Computed values

C54 TiSi2 [Fddd]; PW91 (remark: doubtful: the average over energy may be far from the value at the Fermi level itself, and can even change the other way); density of states within about 0.2 eV of the Fermi level: 0.372 states/eV per atom